DFT-PBEsol run on Y3C2 (R-3m), at 5 GPa finished: V/N = 19.1 Å3/atom
HISS run on tetragonal B3 Cr5 (I4/mcm), (001) plane strained biaxially by +1.5%, remaining dimensions unchanged finished: calculated Eg = 0.00 eV [experimental value: unstrained B3 Cr5 (I4/mcm): band gap = 0 eV (metallic, no gap)]